First-principles data

[DFT-r2SCAN] Co3Pt4Si (space group #65), (010) facet (remark: on (010), next to Pt): barrier to splitting gaseous H2O in r2SCAN = 0.54 eV, barrier to splitting adsorbed H2O in r2SCAN = 0.95 eV, transition-state energy for splitting H2O in r2SCAN = 0.54 eV, energy of H2O's fragments side by side in r2SCAN = 0.26 eV
[DFT-r2SCAN] Pt3Si (space group #129), (115) facet (remark: on (115), O next to Si, H to Pt): barrier to splitting gaseous H2O in r2SCAN = 0.08 eV, barrier to splitting adsorbed H2O in r2SCAN = 0.49 eV, transition-state energy for splitting H2O in r2SCAN = 0.08 eV, energy of H2O's fragments side by side in r2SCAN = -0.82 eV
[DFT-r2SCAN] Ti2HgC (space group #164), (0001) facet (remark: on (0001), next to Hg): barrier to splitting gaseous H2O in r2SCAN = 1.26 eV, barrier to splitting adsorbed H2O in r2SCAN = 1.51 eV, transition-state energy for splitting H2O in r2SCAN = 1.26 eV, energy of H2O's fragments side by side in r2SCAN = 0.49 eV
[DFT-r2SCAN] Co2Ni2Pt5 (space group #12), (001) facet (remark: on (001), next to Pt): barrier to splitting gaseous H2O in r2SCAN = 1.11 eV, barrier to splitting adsorbed H2O in r2SCAN = 1.37 eV, transition-state energy for splitting H2O in r2SCAN = 1.11 eV, energy of H2O's fragments side by side in r2SCAN = 1.04 eV
[DFT-r2SCAN] Ta2WPd (space group #129), (001) facet (remark: on (001), next to Pd): barrier to splitting gaseous H2O in r2SCAN = 0.41 eV, barrier to splitting adsorbed H2O in r2SCAN = 0.87 eV, transition-state energy for splitting H2O in r2SCAN = 0.41 eV, energy of H2O's fragments side by side in r2SCAN = -0.54 eV
[DFT-r2SCAN] Zr12Pb5C8 (space group P63/mmc), (0001) surface (remark: on (0001), next to Pb): barrier to splitting gaseous H2O in r2SCAN = 1.44 eV, barrier to splitting adsorbed H2O in r2SCAN = 1.54 eV, transition-state energy for splitting H2O in r2SCAN = 1.44 eV, energy of H2O's fragments side by side in r2SCAN = 1.05 eV
[DFT-r2SCAN] MgRuRhIrGeSi (space group #62), (001) facet (remark: on (001), with the saddle 0.11 eV below the gas): barrier to splitting gaseous H2O in r2SCAN = 0.00 eV
[DFT-r2SCAN] Hf12Ga4Sn5B12 (space group #150), (0001) facet (remark: on (0001), O next to Ga, H to Sn): barrier to splitting gaseous H2O in r2SCAN = 0.07 eV, barrier to splitting adsorbed H2O in r2SCAN = 0.73 eV, transition-state energy for splitting H2O in r2SCAN = 0.07 eV, energy of H2O's fragments side by side in r2SCAN = -0.53 eV
[DFT-r2SCAN] Nb6Si5 (space group #72), (001) facet (remark: on (001), with the saddle 0.59 eV below the gas): barrier to splitting gaseous H2O in r2SCAN = 0.00 eV
[DFT-r2SCAN] ordered Ta0.5Nb0.5C (space group #129), (001) facet (remark: on (001), O next to Ta, H to C and Ta): barrier to splitting gaseous H2O in r2SCAN = 0.01 eV, barrier to splitting adsorbed H2O in r2SCAN = 0.62 eV, transition-state energy for splitting H2O in r2SCAN = 0.01 eV
[DFT-r2SCAN] NiCu26Ge3 (space group #6), (001) facet (remark: on the first side of (001), O next to Cu, H to Cu and Ni): barrier to splitting gaseous H2O in r2SCAN = 0.27 eV, barrier to splitting adsorbed H2O in r2SCAN = 0.74 eV, transition-state energy for splitting H2O in r2SCAN = 0.27 eV, energy of H2O's fragments side by side in r2SCAN = -0.71 eV
[DFT-r2SCAN] Ta2WCu (space group #129), (001) facet (remark: on (001), next to Cu and Ta): barrier to splitting gaseous H2O in r2SCAN = 0.18 eV, barrier to splitting adsorbed H2O in r2SCAN = 0.65 eV, transition-state energy for splitting H2O in r2SCAN = 0.18 eV, energy of H2O's fragments side by side in r2SCAN = -1.87 eV